First-principles data

## zinc-blende CdTe in F-43m, Rh on Cd's site
HSE06 results
Rh–Te nearest-neighbour bond length for charge +1: 2.60 angstrom
Δr(Rh) from the lattice site, q = +1: 0.03 angstrom
Rh–Te nearest-neighbour bond length for charge -1: 2.66 angstrom
Δr(Rh) from the lattice site, q = -1: 0.20 angstrom